Simulation summary

[harmonic transition-state theory on RPBE//rev-vdW-DF2] surface step MoOCl4* + Al* → MoOCl3* + AlCl* on the (110) face of molybdenum (remark: the barrier may be too low, as DFT didn't follow the whole path; no saddle was found on the path): 200 °C forward rate constant per site at unit coverages, log10(k/s⁻¹) = 11.3, 300 °C forward rate constant per site at unit coverages, log10(k/s⁻¹) = 11.7, 400 °C forward rate constant per site at unit coverages, log10(k/s⁻¹) = 12.0, lg(k_rev/s⁻¹) at 300 °C, site-normalised, unit coverages = 2.8
[CCSD(T)//PBE0-D3(BJ)] gas-phase reaction SiH2Cl2 + H2O → SiH2Cl(OH) + HCl (remark: not checked against measurements; the barrier from the reactants' complex may be much higher): enthalpy of activation, ΔH‡, at T = 298 K for a single step, with separated reactants as the zero of enthalpy = 64.2 kJ mol⁻¹